First-principles data

Q: What does optB88-vdW give for an O_C center (site 2 of 5) in 15R-SiC (1 out of 35) (remark: doubtful: it includes the strain energy of another functional's geometry)?
A: The substitution energy is 0.0 eV.

Task: estimate the rSCAN result for a S_B center in Pt3B (space group #182) (1 out of 6) (remark: doubtful: it includes the strain energy of another functional's geometry).
Answer: substitution energy 1.8 eV

Task: estimate the PET-OMat-S (machine-learned potential) result for Fe substituting for Si in CsCl-type RuSi (space group Pm-3m) (1 in 16).
Answer: substitution energy 1.1 eV

Task: estimate the DFT (r2SCAN) result for Ba substituting for Sr in Sr2Pt4GaAl3 (space group C222) (1 in 6).
Answer: substitution energy 0.5 eV

Q: What does DFT (PBEsol) give for an In_Si center in Ba2Pt5Si (space group #107) (1 out of 4)?
A: The substitution energy is 2.1 eV.

Q: What does r2SCAN+SOC give for a Sn_Ta center in Ta2GaC MAX phase (1 out of 16)?
A: The substitution energy is 4.5 eV.

Task: estimate the r2SCAN+D3(BJ)-ATM result for a Sc_Mo center (next to 5 Se and 1 Te) in NbMo3Se7Te (space group #1) (1 out of 6) (remark: doubtful: it includes the strain energy of another functional's geometry).
Answer: substitution energy -0.4 eV

Q: What does SG4 give for an In_Zn center in RbLiZnO2 (space group #12) (1 out of 6)?
A: The substitution energy is 1.3 eV.

Q: What does DFT (PBEsol) give for a Bi_Te center in Ga2SeTe2 (space group #8) (1 out of 14)?
A: The substitution energy is 1.2 eV.

Q: What does MACE-MPA-0 (machine-learned potential) give for a Sn_Te center in Cu2CdGeTe4 (space group #121) (1 out of 16)?
A: The substitution energy is 1.0 eV.

Task: estimate the vdW-DF result for an As_Te center (site 1 of 2) in W3S4Te2 (space group #8) (1 out of 6) (remark: doubtful: it includes the strain energy of another functional's geometry).
Answer: substitution energy 0.4 eV

Q: What does hybrid DFT (HSE06) give for Au substituting for Rh in V4Rh4Co (space group I4/mmm) (1 in 12)?
A: The substitution energy is 1.2 eV.